Simulation summary

amorphous InGaZnO4, O atom (bonded to 1 In and 3 Zn; 2.65 Å from the defect) at an O vacancy holding one H (charge +1; as H on metal; the missing O was bonded to 1 In and 3 Zn; nearest metals Zn at 1.9 Å, Zn at 2.0 Å, In at 2.0 Å, Zn at 2.8 Å and Zn at 3.3 Å) by r²SCAN (remark: such values missed their lab check; a learned potential made the glass; includes a lasting rearrangement of the glass; the sign means little, as η is near 1) -> ¹⁷O NMR quadrupolar coupling parameter C_Q -1.53 MHz, η (EFG) 0.93